formula	system	method	remark	result
columnar-ordered B-substituted wurtzite AlN (B on 25% of cation sites, filled columns parallel to the c axis)	stress-free, Al36B12N48 cell, single domain	DFT (LDA)	the same calculation in r2SCAN+rVV10 missed its lab check	piezoelectric constant d33 5.5 pm/V; piezoelectric constant d31 -2.2 pm/V; piezoelectric constant d15 -1.6 pm/V; piezoelectric constant d33,f of a clamped film (along c) 4.00 pm/V
polar Pca2₁ phase of ZrO2 with 12.5 cat.% Ga and 12.5 cat.% Ta	stress-free, one quasi-random Zr24Ga4Ta4O64 cell, single domain, axis 1 the long one and 3 along the polarization as counted from fluorite	DFT-PBEsol	not checked against measurements; linear only in small strains; functionals disagree widely	piezoelectric constant d33 -2.6 pm/V; piezoelectric constant d33,f of a clamped film (along c) -6.60 pm/V
polar orthorhombic Hf0.75Zr0.25O2 (space group 29) with cation-site Sc at 6.25% and compensating O vacancies on 1.56% of the O sublattice	stress-free, one quasi-random Hf23Zr7Sc2O63 cell, single domain, axis 1 the long one and 3 along the polarization as counted from fluorite	hybrid DFT (HSE06)	not checked against measurements	piezoelectric constant d33 -1.4 pm/V; piezoelectric constant d31 -3.4 pm/V; piezoelectric constant d32 -1.7 pm/V; piezoelectric constant d15 -3.2 pm/V; piezoelectric constant d24 6.1 pm/V; piezoelectric constant d33,f of a clamped film (along c) -2.82 pm/V
wurtzite AlN with Ca on 8.33% of the cation sites and Sn on 8.33% of the cation sites	stress-free, one quasi-random Al40Ca4Sn4N48 cell, single domain	r2SCAN+rVV10	this method missed its lab check	piezoelectric constant d33 6.8 pm/V; piezoelectric constant d31 -2.9 pm/V; piezoelectric constant d15 -3.9 pm/V; piezoelectric constant d33,f of a clamped film (along c) 4.78 pm/V
wurtzite AlN co-doped with In (8.33% of cation sites) and Y (8.33% of cation sites)	stress-free, one quasi-random Al40In4Y4N48 cell, single domain	DFT (LDA)	the same calculation in r2SCAN+rVV10 missed its lab check	piezoelectric constant d33 7.7 pm/V; piezoelectric constant d31 -3.3 pm/V; piezoelectric constant d15 -4.4 pm/V; piezoelectric constant d33,f of a clamped film (along c) 5.28 pm/V
HfO2 (polar orthorhombic, Pca2_1) co-doped with La on 3.12% and Sc on 3.12% of cation sites, with charge-compensating vacancies on 1.56% of the O sublattice	stress-free, one quasi-random Hf30LaScO63 cell, single domain, axis 1 the long one and 3 along the polarization as counted from fluorite	r2SCAN+rVV10	not checked against measurements	piezoelectric constant d33 -2.3 pm/V; piezoelectric constant d31 -2.1 pm/V; piezoelectric constant d32 -2.6 pm/V; piezoelectric constant d15 -2.5 pm/V; piezoelectric constant d24 5.9 pm/V; piezoelectric constant d33,f of a clamped film (along c) -3.72 pm/V
polar orthorhombic (Pca21) ZrO2 with Y on 6.25% of the cation sites, Ge on 3.12% of the cation sites and compensating vacancies on 1.56% of the O sites	stress-free, one quasi-random Zr29Y2GeO63 cell, single domain, axis 1 the long one and 3 along the polarization as counted from fluorite	DFT (LDA)	not checked against measurements; functionals disagree widely	piezoelectric constant d33 -3.5 pm/V; piezoelectric constant d33,f of a clamped film (along c) -4.61 pm/V
wurtzite GaN alloyed with B at 16.7% of the cation sites	stress-free, one quasi-random Ga40B8N48 cell, single domain	DFT (LDA)	the same calculation in r2SCAN+rVV10 missed its lab check; functionals disagree widely	piezoelectric constant d33 -4.0 pm/V; piezoelectric constant d33,f of a clamped film (along c) -3.72 pm/V